Computed values

## NiIn2 in I4/mcm, (101) surface, 10.3 Å film
DFT (r2SCAN) results
remark: doubtful: it includes the strain energy of another functional's geometry
E_surf: 0.74 J/m²